Computed values

r²SCAN+rVV10 run on β-Si3N4(10-10) with NH2 and NH coverages of 4.5 and 4.5 nm⁻², band of the wag of NH2 bonded to Si (mixed with the bend of NH bonded to Hf and Si; motion of the slab's own bonds; the lower in wavenumber of 2 such; one mode per cell) at the reacting site after the step N-H* + HfCl4 → N-HfCl3* + HCl, supercell cross-section 1.3 nm² (remark: such values missed their lab check in r2SCAN+rVV10; the product may have lower forms) finished: ν̃_harm = 729 1/cm
r²SCAN on HSE06 geometries run on germanium, point defect Nb(Ge), lattice fixed at experiment, -1 charge state, S = 1, symmetry close to Td (remark: a mean over unlike nuclei or directions) finished: total germanium spin population = 0.46 electrons, total niobium spin population = 1.54 electrons
HSE06 on r²SCAN geometries run on a-GaZnO (Ga:Zn = 1:2), H atom (neighbours Zn at 1.58 Å (which has 3 O), Zn at 1.75 Å (3 O); nearest O at 2.56 and 2.75 Å) at interstitial H (charge -1; as H on metal; nearest metals Zn at 1.6 Å, Zn at 1.8 Å, Ga at 3.2 Å, Ga at 3.4 Å and Zn at 3.5 Å) (remark: such values missed their lab check, which had only other elements; a learned potential made the glass; usually not the lowest form at this charge; includes a lasting rearrangement of the glass) finished: C_Q(²H) = 0.074 MHz, η (EFG) = 0.32
DFT (r2SCAN) run on a-InGaO (In:Ga = 1:2), O atom (bonded to 2 In and 1 Ga; to 2 In and 2 Ga without the defect; 2.88 Å from the defect) at interstitial H (charge -1; as a hydroxyl; nearest metals Ga at 2.4 Å, Ga at 2.5 Å, Ga at 2.5 Å, In at 2.9 Å and Ga at 3.2 Å) (remark: such values missed their lab check; a learned potential made the glass; metals trap two of the electrons, and in HSE06 such forms are almost never as stable as charge +1; the sign means little, as η is near 1) finished: ¹⁷O quadrupolar coupling constant C_Q = -4.03 MHz, η (EFG) = 0.97
RPBE on r²SCAN+rVV10 geometries run on a shorted capacitor of polar (Pca21) HfO2 (001) between IrAl(110) electrodes, 8 cation planes thick, CsCl-type IrAl strained to fit the film, abrupt single-domain model, polarization counted from cubic fluorite (remark: the same calculation in r2SCAN+rVV10 missed its lab check; sensitive to the k-mesh; includes any change in the interface's bonding) finished: ΔφBn on switching P from pointing toward the electrode to pointing away from it = -0.28 eV
r²SCAN + one-dimensional multiphonon theory with HSE06 coupling run on 4H-SiC [P63mc], F on C's site next to a vacancy of C, on the quasi-cubic site of C and the quasi-cubic site of C, net spin 0 μB at charge +1 and 1 μB at charge 0, in a metastable form at charge +1 (remark: one vibration describes it poorly; other routes probably dominate; such values missed their lab check badly, and real capture can be far faster) finished: hole capture cross-section σp at 300 K via direct multiphonon emission, defect charge q = 0 before capture = 1.8e-20 cm²
DD-PBE0 on HSE06 geometries run on monoclinic zirconia [P2_1/c], vanadium substituting for Zr, charge -2, spin 3/2, about C1 symmetry, nucleus: V with 6 O at 2.05 to 2.30 Å, part of the defect and with the most spin (remark: transition-metal guests' couplings missed their lab check; the orbital term is left out, and may be large) finished: A_iso(⁵¹V) = -142 MHz, axial anisotropy (A∥ − A_iso)/2 of the ⁵¹V hyperfine tensor = 5.21 MHz
rev-vdW-DF2 run on bare (110)-oriented tungsten surface, ordered monolayer of the thiol C18H38S (R-SH → RS* + ½ H2, R = octadecyl), grafting density 4.04 molecules/nm², 2 per simulation cell (remark: not checked against measurements) finished: per-molecule reaction energy ΔEr (from the uncoated surface and gaseous reactant, ΔEr < 0 favorable) = -3.84 eV, grafting energy per unit area from the vapour onto the ungrafted surface (negative = favourable) = -15.5 eV/nm², bare-surface work function Φ0 = 5.09 eV
harmonic transition-state theory on rev-vdW-DF2 run on dissociation of Ir(acac)3* into Ir(acac)2* and acac* on Ir(111) with 7.4 preadsorbed Si atoms per nm², 1.61 nm² cell, acac: acetylacetonate (remark: this method missed its lab check on clean surfaces' barriers; DFT didn't follow the whole path; may be too fast, as any rise to the separated fragments isn't counted) finished: log10 of the rate constant of the forward reaction in s⁻¹ at 200 °C = -1.1, log10 of the rate constant of the forward reaction in s⁻¹ at 300 °C = 1.6, log10 of the rate constant of the forward reaction in s⁻¹ at 400 °C = 3.4, log10 of the reactive sticking coefficient at 300 °C = -0.6
PBE0-D3(BJ)/SMD//B3LYP-D4 with no outer waters run on aqueous conversion of [MnBr(H2O)5]⁺ (octahedral, sextet) to [MnBr(H2O)6]⁺ (pentagonal bipyramidal, sextet), equation balanced using liquid H2O (remark: not checked against measurements) finished: ΔG⦵ at 25 °C = 33.8 kJ mol⁻¹
RPBE//rev-vdW-DF2 run on reaction 7/6 [Al(N(CH3)2)3]2(g) + TiI4(g) → TiAl(s) + 4/3 AlI3(g) + 7/2 HN(CH3)2(g) + 7/2 CH3NCH2(g) (remark: this method missed its lab check, putting depositions too far uphill) finished: E_elec(products) − E_elec(reactants) = 5.21 eV, Gibbs reaction energy at 200 °C, all gases at 1 bar each = -0.25 eV, Gibbs reaction energy at 300 °C, all gases at 1 bar each = -1.30 eV, Gibbs reaction energy at 400 °C, all gases at 1 bar each = -2.34 eV
PBEsol on r²SCAN geometries run on an extra Ni atom in amorphous Ta3N5, charge +2, Fermi level at mid-gap, mean over cells' lowest sites (remark: not checked against measurements; a learned potential made the glass; an electronic state is unsure; this method may prefer other sites) finished: solution energy relative to bulk Ni = -0.36 eV, solution energy with a gas-phase Ni atom as reference = -5.82 eV
r²SCAN+rVV10 run on bare (110)-oriented tantalum surface, C atom (in C6H18N3Si; bonded to 3 H and N; 5.1 Å above the adsorbate-free surface's top heavy atom; one of 5 alike) of reacted SiH(NMe2)3 (split into C6H18N3Si (on Ta) and H (on Ta)), adsorbate coverage of 0.81 per nm² (remark: other products may be lower) finished: smallest bonded C–H distance = 1.09 Å, longest C-H bond distance = 1.10 Å, length of the C–N bond = 1.45 Å
hybrid DFT (HSE06) run on α-quartz SiO2 [P3221], B on Si's site next to interstitial Li, charge -1, spin 1/2, about C1 symmetry, nucleus: Si with 4 O at 1.60 to 1.63 Å, 3.17 Å from the atom with the most spin (remark: this charge is never the stable one; the isotropic part lacks core polarization) finished: A_iso(²⁹Si) = -33.3 MHz, anisotropic ²⁹Si hyperfine constant b (A∥ = a + 2b) = -2.39 MHz
HSE06 on r²SCAN geometries run on amorphous 1:2:1 indium-gallium-zinc oxide, O atom (bonded to 2 Ga and 1 Zn; 3.89 Å from the defect) at an O vacancy holding one H (charge +1; as H on metal; the missing O was bonded to 2 In, 1 Ga and 1 Zn; nearest metals Zn at 2.0 Å, In at 2.2 Å, In at 2.3 Å, Ga at 2.5 Å and In at 3.3 Å) (remark: such values missed their lab check; a learned potential made the glass) finished: ¹⁷O quadrupolar coupling constant C_Q = 5.19 MHz
DFT (r2SCAN) run on InGaZnO4 [P2/m], Hf on In's site next to interstitial F, with its cations ordered, on the In site with 6 O neighbours at a mean 2.19 Å, net spin 0 μB at charge +2 and 1 μB at charge +1 (remark: the same atoms are lower as another defect; one charge would lose its carrier to a band) finished: ΔQ (+2/+1) = 5.03 amu^½ Å, largest single-atom relaxation between charge states +2 and +1 = 0.60 Å